Simulation summary

diamond cubic Si (space group Fd-3m), B on Si's site next to Bi on Si's site, in its lowest form at each charge by DFT (r2SCAN) → minimum principal component of the elastic dipole tensor for q = 0 (positive = expansive) -1.4 eV, intermediate eigenvalue of the elastic dipole tensor in charge state 0 (positive for lattice expansion) -1.4 eV, elastic dipole tensor, max. principal value (q = 0, > 0 for expansion) 0.7 eV
4H-SiC (space group P6₃mc), defect pair of a vanadium atom occupying a silicon lattice site and a boron atom occupying a carbon lattice site, most favourable atomic arrangement for each defect charge by hybrid DFT (HSE06) (remark: the pair may not be bound; not checked against measurements) → algebraically smallest eigenvalue of Pij, the elastic dipole tensor, in the -2 charge state with EF at the valence-band edge (positive if the crystal expands) 13.8 eV, intermediate principal value of the force dipole tensor (elastic dipole, positive for dilation of the crystal) in the -2 charge state, EF at the valence band top 16.9 eV, maximum eigenvalue of the elastic dipole tensor Pij for q = -2 and EF = E_VBM (positive = expansive) 16.9 eV
rhombohedral perovskite LaAlO₃, phosphorus interstitial (Pᵢ), lowest-energy state along the hop path by hybrid DFT (HSE06) (remark: rough, as the host's stress is far from linear; depends on the cell's size; a rival form or path lies close; not checked against measurements) → algebraically smallest eigenvalue of Pij, the elastic dipole tensor, in the -1 charge state with EF at the valence-band edge (positive if the crystal expands) 27.1 eV, intermediate principal value of the force dipole tensor (elastic dipole, positive for dilation of the crystal) in the -1 charge state, EF at the valence band top 35.0 eV, maximum eigenvalue of the elastic dipole tensor Pij for q = -1 and EF = E_VBM (positive = expansive) 52.0 eV
cassiterite (SnO₂), antimony–aluminum defect pair (Sb(Sn)–Al(Sn)), most favourable atomic arrangement for each defect charge by HSEsol (remark: the supercell may bias an open shell's anisotropy; not checked against measurements) → algebraically smallest eigenvalue of Pij, the elastic dipole tensor, in the +1 charge state with EF at the valence-band edge (positive if the crystal expands) -20.1 eV, intermediate principal value of the force dipole tensor (elastic dipole, positive for dilation of the crystal) in the +1 charge state, EF at the valence band top -16.5 eV, maximum eigenvalue of the elastic dipole tensor Pij for q = +1 and EF = E_VBM (positive = expansive) -4.8 eV
alpha-Al₂O₃ (space group R3̄c), chlorine–calcium defect pair (Cl(O)–Ca(Al)), most favourable atomic arrangement for each defect charge by DFT (r2SCAN) (remark: the supercell may bias an open shell's anisotropy; not checked against measurements) → algebraically smallest eigenvalue of Pij, the elastic dipole tensor, in the +1 charge state with EF at the valence-band edge (positive if the crystal expands) 29.0 eV, intermediate principal value of the force dipole tensor (elastic dipole, positive for dilation of the crystal) in the +1 charge state, EF at the valence band top 34.2 eV, maximum eigenvalue of the elastic dipole tensor Pij for q = +1 and EF = E_VBM (positive = expansive) 46.3 eV
cubic diamond (C), nitrogen–beryllium defect pair (N(C)–Be(C)), most favourable atomic arrangement for each defect charge by hybrid DFT (HSE06) → minimum principal component of the elastic dipole tensor for q = 0 (positive = expansive) 3.7 eV, intermediate eigenvalue of the elastic dipole tensor in charge state 0 (positive for lattice expansion) 11.8 eV, elastic dipole tensor, max. principal value (q = 0, > 0 for expansion) 12.5 eV
HfSiO₄ (space group I4₁/amd), silicon–silicon defect pair (Si(Hf)–Si(Hf)), most favourable atomic arrangement for each defect charge by HSEsol (remark: not checked against measurements) → algebraically smallest eigenvalue of Pij, the elastic dipole tensor, in the -2 charge state with EF at the valence-band edge (positive if the crystal expands) 13.7 eV, intermediate principal value of the force dipole tensor (elastic dipole, positive for dilation of the crystal) in the -2 charge state, EF at the valence band top 15.1 eV, maximum eigenvalue of the elastic dipole tensor Pij for q = -2 and EF = E_VBM (positive = expansive) 24.4 eV
wurtzite AlN (space group P63mc), Ca on Al's site next to Ti on Al's site, in its lowest form at each charge by hybrid DFT (HSE06) (remark: not checked against measurements) → algebraically smallest eigenvalue of Pij, the elastic dipole tensor, in the +1 charge state with EF at the valence-band edge (positive if the crystal expands) 17.4 eV, intermediate principal value of the force dipole tensor (elastic dipole, positive for dilation of the crystal) in the +1 charge state, EF at the valence band top 18.9 eV, maximum eigenvalue of the elastic dipole tensor Pij for q = +1 and EF = E_VBM (positive = expansive) 21.4 eV
wurtzite GaN (space group P63mc), As on N's site next to Li on Ga's site, in its lowest form at each charge by DFT (r2SCAN) (remark: not checked against measurements) → algebraically smallest eigenvalue of Pij, the elastic dipole tensor, in the -1 charge state with EF at the valence-band edge (positive if the crystal expands) 11.5 eV, intermediate principal value of the force dipole tensor (elastic dipole, positive for dilation of the crystal) in the -1 charge state, EF at the valence band top 19.4 eV, maximum eigenvalue of the elastic dipole tensor Pij for q = -1 and EF = E_VBM (positive = expansive) 19.4 eV
m-ZrO₂, vacancy–niobium defect pair (v(O)–Nb(Zr)), most favourable atomic arrangement for each defect charge by DD-r2SCAN (remark: the supercell may bias an open shell's anisotropy; not checked against measurements) → minimum principal component of the elastic dipole tensor for q = 0 (positive = expansive) -5.9 eV, intermediate eigenvalue of the elastic dipole tensor in charge state 0 (positive for lattice expansion) -3.6 eV, elastic dipole tensor, max. principal value (q = 0, > 0 for expansion) -2.6 eV
A-La₂O₃, hafnium–hafnium defect pair (Hf(La)–Hf(La)), most favourable atomic arrangement for each defect charge by DD-r2SCAN (remark: not checked against measurements) → minimum principal component of the elastic dipole tensor for q = 0 (positive = expansive) -17.2 eV, intermediate eigenvalue of the elastic dipole tensor in charge state 0 (positive for lattice expansion) -5.6 eV, elastic dipole tensor, max. principal value (q = 0, > 0 for expansion) -0.4 eV
β-Ga2O3 (space group C2/m), Ti on Ga's site next to Zn on Ga's site, in its lowest form at each charge by DD-r2SCAN (remark: the supercell may bias an open shell's anisotropy; not checked against measurements) → algebraically smallest eigenvalue of Pij, the elastic dipole tensor, in the +1 charge state with EF at the valence-band edge (positive if the crystal expands) 5.0 eV, intermediate principal value of the force dipole tensor (elastic dipole, positive for dilation of the crystal) in the +1 charge state, EF at the valence band top 5.7 eV, maximum eigenvalue of the elastic dipole tensor Pij for q = +1 and EF = E_VBM (positive = expansive) 8.2 eV
cubic BAs (space group F-43m), interstitial Ar, in the lowest form on its migration path by DFT (r2SCAN) (remark: not checked against measurements) → minimum principal component of the elastic dipole tensor for q = 0 (positive = expansive) 9.5 eV, intermediate eigenvalue of the elastic dipole tensor in charge state 0 (positive for lattice expansion) 10.6 eV, elastic dipole tensor, max. principal value (q = 0, > 0 for expansion) 50.2 eV
HfZrO4 (space group Pc), La on Hf's site next to Ta on Hf's site, an ordered alloy, in its lowest form at each charge by DFT (r2SCAN) (remark: not checked against measurements) → minimum principal component of the elastic dipole tensor for q = 0 (positive = expansive) 11.3 eV, intermediate eigenvalue of the elastic dipole tensor in charge state 0 (positive for lattice expansion) 14.6 eV, elastic dipole tensor, max. principal value (q = 0, > 0 for expansion) 18.9 eV
cuprite Cu₂O, nitrogen–nitrogen defect pair (N(O)–N(O)), most favourable atomic arrangement for each defect charge by DD-r2SCAN (remark: the spin is unsure; the supercell may bias an open shell's anisotropy; not checked against measurements) → minimum principal component of the elastic dipole tensor for q = 0 (positive = expansive) -2.9 eV, intermediate eigenvalue of the elastic dipole tensor in charge state 0 (positive for lattice expansion) -2.7 eV, elastic dipole tensor, max. principal value (q = 0, > 0 for expansion) -0.9 eV
cubic CaF₂, gallium interstitial (Gaᵢ), lowest-energy state along the hop path by DFT (PBEsol) (remark: depends on the cell's size; not checked against measurements) → algebraically smallest eigenvalue of Pij, the elastic dipole tensor, in the +3 charge state with EF at the valence-band edge (positive if the crystal expands) 12.8 eV, intermediate principal value of the force dipole tensor (elastic dipole, positive for dilation of the crystal) in the +3 charge state, EF at the valence band top 18.8 eV, maximum eigenvalue of the elastic dipole tensor Pij for q = +3 and EF = E_VBM (positive = expansive) 21.3 eV